surface reaction MoCl2_ads → MoCl_ads + Cl_ads on single-crystal Mo(111); rev-vdW-DF2 (remark: this method missed its lab check); activation energy from the adsorbed reactant 0.23 eV
bare Ru(0001), reaction Ru(tmm)(CO)3 → Ru(tmm)(CO)3* (between the inhibitors; Ru(tmm)(CO)3 = tricarbonyl(trimethylenemethane)ruthenium) at a full inhibitor layer of 1,2,4-triazole (bound by triazole → C2H3N3*; 3.8 per nm²), less one molecule per cell,, 1.57 nm² cell, gas at 10 Pa; transition-state theory on rev-vdW-DF2//r2SCAN+rVV10 (remark: not checked against measurements; from a constrained structure, not a true saddle; the inhibitors move aside, over an unknown barrier; the top may be a constrained point on the way into the layer; with estimated vibrations); log10(r_net / s⁻¹) per site at 150 °C, competing reactions neglected 1.8; log10(r_net / s⁻¹) per site at 250 °C, competing reactions neglected 1.3; log10(r_net / s⁻¹) per site at 350 °C, competing reactions neglected 1.0
a-Si2N2O, reaction Si-O + HCl → Si-Cl + H-O of one molecule with one Si-O bond, a single typical 1.64 Å bond between the attacked Si (bound to 1 O, 3 N) and the leaving O (bound to 2 Si, bond angle 126°); transition-state theory on r2SCAN+rVV10 (remark: not checked against measurements; a learned potential made the glass; rough, as the saddle's unstable mode wasn't resolved; no tunnelling or back reaction); log10 of the frequency factor in s⁻¹ at 900 °C, zero-point term included 12.2
gas-phase reaction Ru(hfac)3 + H2O → Ru(OH)(hfac)2 + Hhfac, hfac: hexafluoroacetylacetonato; ωB97M-V//PBE0-D3(BJ) (remark: not checked against measurements; the saddle lies below the separated products; a lower saddle may have been missed; the barrier from the reactants' complex may be much higher); enthalpy of activation at 298 K (one step, relative to separated reactants) 98.5 kJ mol⁻¹; ΔG‡ (298 K, 1 bar), one step, relative to separated reactants 140 kJ mol⁻¹; ΔG‡ (500 K, 1 bar), one step, relative to separated reactants 170 kJ mol⁻¹; ΔG‡ (700 K, 1 bar), one step, relative to separated reactants 200 kJ mol⁻¹
a-Hf2Si2O5N2, reaction Si-O + HF → Si-F + H-O of one molecule with one Si-O bond, at one 1.6 Å bond picked for a low transition state, with the attacked Si bonded to 3 O and 1 N, and the leaving O to 1 Si and 1 Hf at an angle of 137° to the bond; r2SCAN+rVV10 (remark: a learned potential made the glass; other bonds change too; the highest of 2 saddles; the attacked bond doesn't fully break); zero-point energy (ZPE) contribution to the transition state energy, referenced to the isolated molecule and the empty glass 0.08 eV
Ge on Ti's site in amorphous Ti42C17N41, mean over sites; PBEsol on r2SCAN geometries (remark: not checked against measurements; a learned potential made the glass; some hops end in hardly any well; sites were chosen for an easy hop of the host's atom); barrier to jump into a neighbouring Ti vacancy 0.95 eV
antipolar orthorhombic (Pbca) Hf0.5Zr0.5O2 with Y on 6.25% of the cation sites, compensating vacancies on 1.56% of the O sites and uncompensated vacancies on 1.56% of the O sites, stress-free, one quasi-random Hf15Zr15Y2O62 cell; HSE06 on r2SCAN+rVV10 geometries (remark: not checked against measurements); computed E_g (counting any defect levels) 1.92 eV
cubic indium sesquioxide, Cr at the In position (Cr(In)), charge +1, spin 1, on the In site with 6 O at a mean 2.19 Å, about C2 symmetry, nucleus: In with 6 O at 2.11 to 2.26 Å, 3.83 Å from the atom with the most spin, mean of 2 alike; DD-PBE0 on HSE06 geometries; C_Q(¹¹⁵In) -155 MHz; local spin population from Voronoi analysis 0.000 electrons
a-InGaO (In:Ga = 2:1), In atom (bonded to 5 O at 2.06 to 2.27 Å), defect-free quenched configuration #1; LAK on r2SCAN geometries (remark: such values missed their lab check, which had only other elements; a learned potential made the glass); ¹¹⁵In NMR quadrupolar coupling parameter C_Q -269 MHz
rearranged form of amorphous SiO2 with F, one impact of a neutral 15 eV Ar atom, incident along the normal, aimed at a point 0.1 Å from the highest Si atom, on a line that passes 0.89 Å from F 0.8 Å above the top and 0.10 Å from Si 0.4 Å below the top, slab at 0 K; r2SCAN molecular dynamics (remark: not checked against measurements; one trajectory, not a mean; a learned potential made the glass); number of substrate bonds left broken 0.00
otherwise clean Si0.75Ge0.25(001)(2×1) of an unrelaxed epilayer lattice-locked to silicon, −1.0% biaxial strain, reaction Cl* + H* → HCl(g) (recombinative desorption) at neighbouring atoms of two dimers in one row (Ge-Cl and Ge-H), cell cross-section 2.36 nm² parallel to the surface; transition-state theory on HSE06-D3(BJ)//r2SCAN+rVV10 (remark: r2SCAN+rVV10 missed its lab check on barriers; one random arrangement of the alloy; the products lie above the transition state; the saddle may be that of another motion); log10 of k in 1/s for the activated step at a temperature of 400 °C 4.3; log10 of k in 1/s for the activated step at a temperature of 600 °C 6.7; log10 of k in 1/s for the activated step at a temperature of 800 °C 8.1; log10 of k in 1/s for the activated step at a temperature of 1000 °C 9.1
amorphous In-Ga-Zn-O (In:Ga:Zn = 4:2:3), O atom (bonded to 2 In and 2 Zn; 2.94 Å from the defect) at interstitial H (charge -1; as a hydroxyl; nearest metals In at 2.3 Å, In at 2.5 Å, Zn at 2.5 Å, In at 2.6 Å and In at 2.8 Å); HSE06 on r2SCAN geometries (remark: such values missed their lab check; a learned potential made the glass; metals trap two of the electrons, and in HSE06 such forms are almost never as stable as charge +1); C_Q(¹⁷O) 3.26 MHz
reaction Co(iPr-amd)2* + O* → Co(CH3CH(CH2)NC(CH3)NCH(CH3)CH3)(iPr-amd)* + OH* on Co(0001), iPr-amd: N,N'-diisopropylacetamidinate; harmonic transition-state theory on optB88-vdW//rev-vdW-DF2 (remark: the same calculation in rev-vdW-DF2 missed its lab check on barriers; the barrier may be far too high, as the path may not begin at the reactant's lowest pose); log10 of the forward rate constant in s⁻¹ at 200 °C, per site at unit coverages -8.2; log10 of the forward rate constant in s⁻¹ at 300 °C, per site at unit coverages -4.8; log10 of the forward rate constant in s⁻¹ at 400 °C, per site at unit coverages -2.5; log10 of the reverse rate constant in s⁻¹ at 300 °C, per site at unit coverages -4.3
aqueous half-reaction [SnF2(OH)2(H2O)2] + 2 e⁻ ⇌ [SnF2(OH)2]²⁻ + 2 H2O; ωB97M-V/SMD//B3LYP-D4 with no outer waters and a literature proton hydration energy (remark: this method missed its lab check; the method's mean absolute error on like measurements is 0.49 V); standard redox potential (vs. SHE) -0.33 V
Hf-alloyed SrTiO3 perovskite with 1 Hf on the Ti sublattice per 4 formula units, (001) epitaxial film at a biaxial misfit strain of -1%, P1 phase, pseudocubic axes chosen so that a ≤ b; LDA (remark: not checked against measurements; functionals give different space groups; for one orientation of the dopants); length of lattice vector a 3.864 Å; unit-cell edge length b 3.864 Å; unit-cell edge length c 3.964 Å; V/Z 59.18 Å³; mean interoctahedral B–X–B bond angle 168.1 deg
the gas-phase reaction ZrF4(PMe3) → ZrF4 + PMe3; a collision-limit estimate on PBE0-D3(BJ) (remark: not checked against measurements); common logarithm of an upper bound on the high-pressure-limit rate constant in s⁻¹ at 200 °C 8.3; common logarithm of an upper bound on the high-pressure-limit rate constant in s⁻¹ at 300 °C 10.0; common logarithm of an upper bound on the high-pressure-limit rate constant in s⁻¹ at 400 °C 11.1
AuHf in P4/nmm, crystal structure from r2SCAN; HSE06; G/A (ballistic) across (001) 0.344 ×10¹⁵ S/m²; G/A (ballistic) across (100) 0.581 ×10¹⁵ S/m²; G/A (ballistic) across (110) 0.550 ×10¹⁵ S/m²; G/A (ballistic) across (101) 0.547 ×10¹⁵ S/m²; G/A (ballistic) across (111) 0.525 ×10¹⁵ S/m²
a free-standing (011) film of 8 cation layers cut from polar orthorhombic (Pca21) HfO2, polar axis c, with 1 × (OH⁻ added on the positive face and H⁺ added on the negative face) per 37 Å² cell; r2SCAN+rVV10 (remark: not checked against measurements); surface stress along the 5.22 Å cell edge (tensile positive) -0.26 N/m; surface stress perpendicular to the 5.22 Å cell edge (tensile positive) 4.03 N/m; abs. shear surface stress (along the 5.22 Å cell axis) 0.09 N/m
B at the Σ5 (210)[001] symmetric tilt grain boundary in fcc Ir, interstitial, 1.21 solute atoms per nm²; PBEsol + SOC + Landauer transport (remark: the same calculation in r2SCAN missed its lab check on pure metals' clean boundaries; may not be converged); solute-induced increase in specific grain boundary resistance 0.004 fΩ m²; resistance-area product 0.500 fΩ m²; average reflection probability R 49.4 %; Landauer G/A 0.9891 ×10¹⁵ S/m²
adsorbed H2O on bare amorphous Al2O3, 0.90 intact molecules per nm²; HSE06-D3//r2SCAN+rVV10 (remark: not checked against measurements; one small patch, and a learned potential made the glass; at best metastable, as a reacted form is lower in r2SCAN+rVV10); energy of adsorption, negative when adsorption is favorable -1.24 eV
an isolated pair of neutral Br and Cd atoms, lowest electronic state found, relative to the separate atoms; scalar-relativistic r2SCAN (remark: not checked against measurements); interatomic potential at 0.3 Å 10116.5 eV; interatomic potential at 0.35 Å 6840.9 eV; interatomic potential at 0.4 Å 4852.1 eV; interatomic potential at 0.45 Å 3423.0 eV; interatomic potential at 0.5 Å 2454.9 eV; interatomic potential at 0.6 Å 1373.7 eV
SiCHCH2/Cu(111); RPBE//rev-vdW-DF2 (remark: the same calculation in rev-vdW-DF2 missed its lab check); formation energy referenced to gas-phase CH4, SiH4 and H2 2.87 eV
polar orthorhombic (Pca21) ZrO2 with Gd on 6.25% of the cation sites and compensating vacancies on 1.56% of the O sites, (111) film, -1% biaxial strain, Zr30Gd2O63 SQS cell, homogeneous polarization switching via the tetragonal phase; r2SCAN+rVV10; mean anion displacement relative to the cations 0.532 Å; path-averaged effective charge of an anion -2.00 e
polar orthorhombic (Pca21) ZrO2 with Y on 6.25% of the cation sites and compensating vacancies on 1.56% of the O sites, biaxially strained (-2%) (111) film, one Zr30Y2O63 special quasi-random supercell, monodomain state, direction 1 the long axis and direction 3 the polar axis, with P measured from fluorite; LDA (remark: not checked against measurements); clamped-film piezoelectric coefficient d33,f along the film normal -3.46 pm/V